- Cs2KTiF6 in Fm-3m, No. 225, -2.25% (111) biaxial strain: PBEsol spin polarisation of the electronic states near the Fermi level 100 %, maximum spin magnetic moment on a single atom 0.797 μB, mean in-plane normal stress in the tension-positive convention -1.163 GPa
- EuGaPb in P63/mmc, No. 194: r2SCAN spin polarisation of the electronic states near the Fermi level 93.39 %, maximum spin magnetic moment on a single atom 6.572 μB
- Fe3Pt2Co5 in P4/mmm: r2SCAN spin polarisation of the electronic states near the Fermi level -54.16 %, maximum spin magnetic moment on a single atom 2.908 μB
- cubic perovskite BaNiO3 in Pm-3m, No. 221, keeping the SrNiO3 lattice: PBEsol (remark: doubtful) spin polarisation of the electronic states near the Fermi level -56.31 %
- TiNbCo5Ni in Pmm2, No. 25: r2SCAN (remark: doubtful) spin polarisation of the electronic states near the Fermi level -88.84 %, maximum spin magnetic moment on a single atom 1.365 μB
- Fe6PtNi in P4/mmm, P4/mmm order with 33% unlike pairs: PBEsol spin polarisation of the electronic states near the Fermi level -50.75 %, maximum spin magnetic moment on a single atom 2.727 μB
- GdTe2 in P4/nmm, +1% uniaxial strain along [001]: mBEEF spin polarisation of the electronic states near the Fermi level -10.74 %, maximum spin magnetic moment on a single atom 6.844 μB
- NbMnGa in P63/mmc: HSE06 (remark: doubtful) spin polarisation of the electronic states near the Fermi level 4.25 %
- Rb2CuNiCl6 in P-3m1, No. 164, +2% (0001) biaxial strain: PBEsol spin polarisation of the electronic states near the Fermi level -14.10 %, maximum spin magnetic moment on a single atom 1.290 μB
- Cs2KVBr6 in Fm-3m, No. 225, ferromagnetic configuration: WC spin polarisation of the electronic states near the Fermi level 100 %, maximum spin magnetic moment on a single atom 1.808 μB
- CaCuCl6 in R-3, No. 148: GAM spin polarisation of the electronic states near the Fermi level 14.66 %, maximum spin magnetic moment on a single atom 0.361 μB
- CoPtNi2 in I-4m2, No. 119: r2SCAN spin polarisation of the electronic states near the Fermi level -71.31 %, maximum spin magnetic moment on a single atom 2.057 μB